otherwise Cl-covered Si(001)-2×1, reaction PCl3(g) → PCl2* + Cl* (dissociative adsorption) at the two atoms of one dimer (bare Si and bare Si), 2.36 nm² cell; rev-vdW-DF2//r2SCAN+rVV10 (remark: not checked against measurements); adsorption energy E_ads of the reactant (negative = exothermic) -0.79 eV; ΔE_rxn (separated reactants → product) -2.59 eV
α-cristobalite SiO2(101) with 4.9 single silanols per nm², etch step (*O)3Ge(OH) + HCl(g) → (*O)3GeCl + H2O(g) (HCl replacing OH; Ge in place of the reacting Si atom), 1.63 nm² cell; rev-vdW-DF2//r2SCAN+rVV10 (remark: not checked against measurements); adsorption energy E_ads before reaction (negative = exothermic) -0.36 eV; relative energy of the separated products (separated reactants = 0) -0.11 eV; ΔE_r for the most favorable site identified (isolated reactants → isolated products) -0.21 eV; adsorbed product complex energy with respect to the isolated reactants -0.44 eV; desorption energy E_des of the volatile product 0.33 eV